{"formula": "slab model of the orthorhombic Pca21 ZrO2 (111) surface (free-standing, 5 cation layers)", "case": "polar c axis, coverage of 5 H2O per 46 Å² on each face", "xc": "r2SCAN+rVV10", "remark": "not checked against measurements", "average M–OH distance for OH bridging 2 metal centers on the P+ side [Å]": 2.20, "mean atoms-in-molecules (AIM) charge of OH shared by 2 cations on the positively poled face [e]": -0.72, "average M–OH distance for OH bridging 3 metal centers on the P+ side [Å]": 2.32, "mean atoms-in-molecules (AIM) charge of OH shared by 3 cations on the positively poled face [e]": -0.72, "mean Bader charge of H2O bound to no cations (at the polarization's positive face) [e]": 0.00, "avg. H2O–cation bond length (H2O bound to 1 cation, positive polar face) [Å]": 2.45}
{"formula": "a-SiO2 with a surface OH coverage of 4.1 per nm²", "case": "tricarbonyl(cycloheptatriene)molybdenum adsorbed on a full inhibitor layer of bis(dimethylamino)dimethylsilane (bound by SiMe2(NMe2)2 + H* → SiC4H12N* + C2H7N; 2.1 per nm²), surface cell area 1.45 nm²", "xc": "HSE06-D3(BJ)//r2SCAN+rVV10", "remark": "not checked against measurements; one patch of a glass that a learned potential made; the slab has a lower form", "non-dissociative adsorption energy (negative if bound) [eV]": -0.88}